{"compound": "amorphous SiO2 with 4.1 Si-CH3 per nm²", "system": "reaction Ru(tmm)(CO)3 → RuC7H6O3(CH3)* (in which the surface's Si-C bond parts, with what it took from the surface in brackets; Ru(tmm)(CO)3 = tricarbonyl(trimethylenemethane)ruthenium), 1.45 nm² cell", "method": "r²SCAN+rVV10", "remark": "may include the release of crowding strain; one patch of a glass that a learned potential made; the slab may have a lower form", "length of the new O-Si bond in the product [Å]": 1.66, "length of the new C-C bond in the product [Å]": 1.49}
{"compound": "amorphous Si3N4 slab terminated by F (4.3 per nm²) and NH (4.3 per nm²)", "system": "reaction RuO4 → RuO4* (in which the surface's N-Si bond parts), 1.16 nm² cell", "method": "r²SCAN+rVV10", "remark": "its edge-sharing tetrahedra may be unusually reactive; one patch of a glass that a learned potential made; the slab has a lower form", "length of the new O-Si bond in the product [Å]": 1.66}
{"compound": "otherwise H-covered 4H-SiC(0001) with bilayer steps", "system": "reaction H2O(g) → OH* + H* (dissociative adsorption; OH goes to the Si atom and H to the C atom) at an atom of a step's edge and a top atom bonded to it (bare C and bare Si), 2.62 nm² cell", "method": "r²SCAN+rVV10", "length of the new O-Si bond in the product [Å]": 1.65, "length of the new H-C bond in the product [Å]": 1.10}
{"compound": "clean vicinal Si(001)-2×1 with rebonded SB steps", "system": "reaction H2O(g) → OH* + H* (dissociative adsorption) at two neighbouring rebonded atoms at a step's foot (bare Si and bare Si), 4.73 nm² cell", "method": "r²SCAN+rVV10", "remark": "a structure isn't fully relaxed; the steps were kept buckled, though a level form with spins is lower in some methods", "length of the new O-Si bond in the product [Å]": 1.65, "length of the new H-Si bond in the product [Å]": 1.49}